{"compound": "C6 Si1 Sr2 Zn1", "space_group": "P-6m2", "method": "r2SCAN", "V/N [Å^3/atom]": 14.9}
{"compound": "1T-Li2MnO2", "method": "r2SCAN", "ρ [g/cm^3]": 3.69, "energy above the convex hull of competing phases [meV per atom]": 39, "cohesive energy (E_coh) [eV per atom]": 4.34}
{"compound": "Li2IrPd", "space_group": "R-3m", "method": "r2SCAN", "V/N [Å^3/atom]": 13.4}
{"compound": "L21 YPd2Sn", "method": "r2SCAN", "phonon-limited resistivity at room temperature along the most conductive direction (r2SCAN) [μΩ cm]": 100.78, "maximum-to-minimum directional resistivity ratio from the r²SCAN functional": 1, "phonon-limited resistivity at 77 K from the Ziman formula (r2SCAN) [μΩ cm]": 24.66, "phonon-limited (1/ρ)(dρ/dT) at room temperature from r2SCAN [% per K]": 0.336, "Drude mean free time of electrons at room temperature from the r2SCAN functional [fs]": 2.3, "Drude plasma frequency calculated with r2SCAN [eV]": 4.56}
{"compound": "Rb2LiCl3", "space_group": "Pnma", "system": "temperature: 300", "method": "Boltzmann equation in PET-MAD, on a structure that the potential relaxed and DFT didn't", "relative coherence contribution to the lattice thermal conductivity at room temperature (BTE, machine-learned potential) [%]": 25, "4ph share of the total scattering rate of heat-carrying phonons at room temperature (phonon BTE with an ML potential) [%]": 11, "κ-weighted median phonon MFP (MLIP, BTE, 300 K) [nm]": 8.0}
{"compound": "Nb2Pd", "space_group": "I4/mmm", "method": "r2SCAN", "E_f [eV per atom]": -0.01}
{"compound": "Ge1 Sb2 Te4", "space_group": "R3m", "method": "r²SCAN+D4", "electron effective mass m* [m_0]": 0.27}
{"compound": "Cu2 Mg1 Zr1", "space_group": "Fm-3m", "method": "r²SCAN, from the optical spectrum", "plasma frequency of the conduction electrons [eV]": 4.34}
{"compound": "Bi1 Ga1 Se3", "space_group": "Cm", "method": "r²SCAN+rVV10", "remark": "without LO-TO splitting", "ω_max(Γ) [cm-1]": 273}
{"compound": "Na1 O4 Si1 Y1", "space_group": "Pnma", "method": "HSE06", "calculated minimum vertical gap between the valence and conduction bands [eV]": 6.24}
{"compound": "As1 Li1 O7 P2", "space_group": "P-1", "method": "DD-r²SCANH with spin-orbit coupling", "DD-r²SCANH Eg(min. direct) − Eg(fundamental) [eV]": 0.00}
{"compound": "O6 Sb1 Sr2 Tl1", "space_group": "R-3", "method": "r2SCAN", "conduction-band density of states effective mass [m_0]": 0.42, "lightest principal electron mass [m_0]": 0.38, "electron effective mass in the heaviest direction [m_0]": 0.45, "energy separation to the next conduction band at the CBM [eV]": 4.36, "DOS effective mass md* for holes [m_0]": 5.21, "hole effective mass in the lightest direction [m_0]": 2.23}
{"compound": "Sb4Te3", "space_group": "R-3m", "method": "r²SCAN+rVV10", "V/N [Å^3/atom]": 32.2}
{"compound": "Ge2 Ho1 Ir1", "space_group": "Immm", "method": "PBEsol", "full-QHA αV/3 at room temperature (PBEsol) [ppm/K]": 8.9, "PBEsol share of the thermal expansion from γ > 0 modes offset by γ < 0 modes at room temperature [%]": 1}
{"compound": "Ca1 Ga2 Ge1 O6", "space_group": "P21/c", "method": "r2SCAN", "magnetization M [μB per atom]": 0.00}
{"compound": "Ca2 Hg2 Te1", "space_group": "R-3m", "method": "r2SCAN", "signed spin polarisation of the current (majority +, minority −) [%]": 0.0, "ħω_p (minimum over directions) [eV]": 3.08, "free-carrier plasma frequency along the direction where it is highest [eV]": 3.15, "ρλ product [10⁻¹⁶ Ω m²]": 32.0, "best-axis ρλ product [10⁻¹⁶ Ω m²]": 31.4, "resistivity scaling figure of merit ρ0 × λ (worst axis) [10⁻¹⁶ Ω m²]": 33.4}
{"compound": "Li1 O6 Sb1 Ti2", "space_group": "R3", "method": "r2SCAN", "E_f [eV per atom]": -2.62}
{"compound": "Ag3In(CN)6", "space_group": "P-31m", "method": "r2SCAN", "static εr": 4.8}
{"compound": "Ca1 H1 Si1", "space_group": "R-3m", "method": "anisotropic Eliashberg theory in PBEsol", "Tc obtained by solving the anisotropic Eliashberg equations [K]": 0.0}
{"compound": "Ca1 Sn2", "space_group": "R-3m", "method": "r2SCAN", "ρ [g/cm^3]": 4.98, "cohesive energy (E_coh) [eV per atom]": 3.40, "electronic DOS g(EF) [per eV per atom]": 0.082}
{"compound": "LiAgAl2", "space_group": "P4/mmm", "method": "isotropic Eliashberg theory in PBEsol", "isotropic Eliashberg Tc [K]": 0.2}
{"compound": "Mg1 N3 Sr1 Ta1", "space_group": "Cc", "method": "r2SCAN", "calculated bandgap [eV]": 3.27}
{"compound": "Li5 P6 Pt6", "space_group": "Im-3m", "method": "a learned potential, quasi-harmonic to first order, on a structure that the potential relaxed and DFT didn't", "MLIP-predicted CLTE at room temperature, averaged over the three axes [ppm/K]": 11.0, "mean linear thermal expansion coefficient from 300 to 1000 K predicted by a machine-learning potential [ppm/K]": 12.0, "Grüneisen parameter γ at room temperature (MLIP)": 1.31, "thermal pressure coefficient at room temperature from a machine-learning potential [MPa/K]": 3.27, "lattice thermal expansion coefficient (1/a)(da/dT) at room temperature with an ML potential [ppm/K]": 11.0, "linear thermal expansion coefficient along the b axis at room temperature from a machine-learned potential [ppm/K]": 11.0}
{"compound": "Mg1 Sc1 Te2", "space_group": "P-3m1", "method": "r2SCAN", "E_f [eV per atom]": -1.14}
{"compound": "Ba1 Cl6 La1 Na1", "space_group": "P3", "method": "r²SCAN, of the electrons alone", "linear birefringence": 0.037, "refr. index": 1.803}
{"compound": "NaCl-type BaS", "method": "r²SCAN+rVV10 with independent particles and HSE06's gap, where absorption reaches 1 per μm", "remark": "by direct transitions alone, 0.13 eV above the indirect gap", "optical absorption edge taken at α = 1 μm⁻¹ [eV]": 3.25}
{"compound": "Cs3 Sb1 Se4", "space_group": "Cmc21", "method": "r²SCAN+rVV10", "calculated bandgap [eV]": 2.08}
{"compound": "Cd1 Mg2 Pb2 Pd5", "space_group": "P4mm", "method": "r2SCAN", "calculated bandgap [eV]": 0.00}
{"compound": "Li2SrZrF8", "space_group": "I-4", "method": "r2SCAN", "relative coherence contribution to the lattice thermal conductivity at room temperature (BTE, r2SCAN) [%]": 17, "anisotropy factor κ_lat(max)/κ_lat(min) at room temperature from the BTE with the r2SCAN meta-GGA": 1.05, "r2SCAN BTE phonon thermal conductivity κph in the direction of poorest heat conduction at room temperature [W m-1 K-1]": 2.50, "average relative linewidth ⟨Γ/ω⟩ at room temperature from the r2SCAN phonon Boltzmann equation [%]": 3.1, "lattice thermal conductivity along the most conductive direction at room temperature (BTE, r2SCAN) [W m-1 K-1]": 2.63, "thermal-conductivity-weighted median phonon mean free path at room temperature from r2SCAN BTE calculations [nm]": 25.5}
{"compound": "Bi1 Ni1 Se2", "space_group": "P4/nmm", "method": "r2SCAN", "E_f [eV per atom]": -0.21}
{"compound": "Li2GeSiO5", "space_group": "Cm", "method": "HSE06", "calculated bandgap [eV]": 5.59}
{"compound": "La4CH2Br2", "space_group": "R-3m", "method": "r2SCAN", "magnetization M [μB per atom]": 0.00}